r2SCAN+rVV10 gives Ca$_2$As$_2$Te (I4/mmm) a CIELAB lightness L* of 82, an a* value of -5, a b* of 40 and a CIE 1976 a,b chroma of 40.